Calculated properties

α-Al2O3, N replacing O complexed with Mg replacing Al (N_O–Mg_Al), charge -1, spin 1/2, about C1 symmetry, nucleus: Al with 5 O at 1.88 to 1.97 Å and 1 N at 1.96 Å, 1.96 Å from the atom with the most spin
functional: r²SCAN on HSE06 geometries
remark: the isotropic part lacks core polarization
isotropic ²⁷Al HFCC: -15.9 MHz
²⁷Al anisotropic hyperfine constant b (A∥ = a + 2b): 1.36 MHz

amorphous InGaZnO_x (In/Ga/Zn molar ratio 3/2/1), O atom (neighbours Ga at 1.85 Å (which has 4 O), In at 2.05 Å (5 O), In at 2.12 Å (6 O)), undefected host, quenched structure no. 4, broadening width 1 eV, energies corrected to reproduce the experimental peak in ZnO
functional: LAK with a full core hole on r²SCAN geometries
remark: not checked against measurements; a learned potential made the glass
O K-edge absorption cross section at the 1st of 2 peaks: 0.89 Mb
O K-edge XANES peak height (absolute cross section, 2nd of 2 peaks): 0.85 Mb

the reaction AlH3(N(CH3)3)* → AlH2(N(CH3)3)* + H* on Al/Ni-terminated NiAl(110) precovered with 3.0 Me-amd per nm², 1.64 nm² cell, Me-amd: N,N'-dimethylacetamidinate
functional: RPBE//rev-vdW-DF2
remark: getting through the layer probably has a higher barrier
energy of the activated complex relative to the reactant in the gas phase: 2.49 eV

Ru in P6_3/mmc, interstitial-substitutional O-P pair (P on the Ru site), cell with 96 lattice sites, defect–defect distance 2.98 Å, 3 bridging host atoms, O 4-fold coordinated to Ru
functional: RPBE on rescaled r²SCAN geometries
remark: not checked against measurements
Eb (positive if bound): -0.122 eV